Q: What does MACE-MPA-0+D3(BJ) (machine-learned potential) give for YGaO₃ in R32?
A: The Hill-averaged shear modulus G_H is 62.44 GPa, the E_VRH is 166.5 GPa, the elastic constant C11 is 270.2 GPa, the elastic constant C12 is 133.9 GPa, the elastic constant C13 is 120.3 GPa and the elastic constant C33 is 218.5 GPa.